Calculated properties

Ag₂AsBaSe₄ (I222) by r2SCAN+rVV10 -> reflectance (450 nm) 24 %, reflectance (550 nm) 30 %, reflectance (633 nm) 34 %, reflectance (650 nm) 35 %
AgCeSb₂ (P4/nmm) by r2SCAN+rVV10 -> reflectance (450 nm) 47 %, reflectance (550 nm) 47 %, reflectance (633 nm) 48 %, reflectance (650 nm) 48 %
Al₂Ca₃Zn₄ (C2/m) by r2SCAN -> reflectance (450 nm) 57 %, reflectance (550 nm) 64 %, reflectance (633 nm) 67 %, reflectance (650 nm) 67 %
Pd₂PtSe₄ (Imma) by r2SCAN -> reflectance (450 nm) 44 %, reflectance (550 nm) 56 %, reflectance (633 nm) 56 %, reflectance (650 nm) 56 %
TiPd8Al2 (Immm) by r2SCAN -> reflectance (450 nm) 63 %, reflectance (550 nm) 61 %, reflectance (633 nm) 62 %, reflectance (650 nm) 62 %
As₂BaBi₂ (R3̄m) by r2SCAN+rVV10 -> reflectance (450 nm) 47 %, reflectance (550 nm) 45 %, reflectance (633 nm) 44 %, reflectance (650 nm) 42 %
Ca₃GaMg (Cmcm) by r2SCAN -> reflectance (450 nm) 51 %, reflectance (550 nm) 56 %, reflectance (633 nm) 63 %, reflectance (650 nm) 65 %
In₃IrSr₂ (P6₃/mmc) by r2SCAN -> reflectance (450 nm) 51 %, reflectance (550 nm) 54 %, reflectance (633 nm) 52 %, reflectance (650 nm) 52 %
La2Ag6In (P-3m1) by r2SCAN -> reflectance (450 nm) 52 %, reflectance (550 nm) 62 %, reflectance (633 nm) 68 %, reflectance (650 nm) 69 %
AgIn₄ (I4/m) by r2SCAN -> reflectance (450 nm) 88 %, reflectance (550 nm) 88 %, reflectance (633 nm) 88 %, reflectance (650 nm) 88 %
Au5GaSn (P4/mmm) by r2SCAN -> reflectance (450 nm) 65 %, reflectance (550 nm) 78 %, reflectance (633 nm) 82 %, reflectance (650 nm) 83 %
Sr₂YZn₆ (P6/mmm) by r2SCAN -> reflectance (450 nm) 52 %, reflectance (550 nm) 67 %, reflectance (633 nm) 71 %, reflectance (650 nm) 71 %
V6PdSi (Pm-3) by r2SCAN -> reflectance (450 nm) 60 %, reflectance (550 nm) 64 %, reflectance (633 nm) 70 %, reflectance (650 nm) 70 %
Ni6SiB2 (Immm) by r2SCAN -> reflectance (450 nm) 52 %, reflectance (550 nm) 57 %, reflectance (633 nm) 59 %, reflectance (650 nm) 59 %
Ga₂MnPt₂Ti (P3̄m1) by r2SCAN -> reflectance (450 nm) 47 %, reflectance (550 nm) 50 %, reflectance (633 nm) 53 %, reflectance (650 nm) 53 %
In₃Pd₁₂Sb (P4/mmm) by r2SCAN -> reflectance (450 nm) 63 %, reflectance (550 nm) 64 %, reflectance (633 nm) 64 %, reflectance (650 nm) 64 %
RuSeSn (P2₁/c) by r2SCAN -> reflectance (450 nm) 45 %, reflectance (550 nm) 44 %, reflectance (633 nm) 42 %, reflectance (650 nm) 42 %
BaAu2In2 (I4/mmm) by r2SCAN -> reflectance (450 nm) 48 %, reflectance (550 nm) 66 %, reflectance (633 nm) 65 %, reflectance (650 nm) 65 %
IrPt₂Rh (Pmm2) by r2SCAN -> reflectance (450 nm) 76 %, reflectance (550 nm) 78 %, reflectance (633 nm) 80 %, reflectance (650 nm) 80 %
La6Te3SeS2 (C2/m) by r2SCAN+rVV10 -> reflectance (450 nm) 19 %, reflectance (550 nm) 16 %, reflectance (633 nm) 31 %, reflectance (650 nm) 38 %
BaSnZn (P6̄m2) by r2SCAN -> reflectance (450 nm) 43 %, reflectance (550 nm) 32 %, reflectance (633 nm) 44 %, reflectance (650 nm) 48 %
LaRh₉Y₂ (R3̄m) by r2SCAN -> reflectance (450 nm) 60 %, reflectance (550 nm) 66 %, reflectance (633 nm) 69 %, reflectance (650 nm) 69 %
CuGa₂Sc₂ (C2/m) by r2SCAN -> reflectance (450 nm) 42 %, reflectance (550 nm) 46 %, reflectance (633 nm) 52 %, reflectance (650 nm) 53 %
Ge₃Hf₃Zr₂ (P6₃/mcm) by r2SCAN -> reflectance (450 nm) 50 %, reflectance (550 nm) 53 %, reflectance (633 nm) 52 %, reflectance (650 nm) 51 %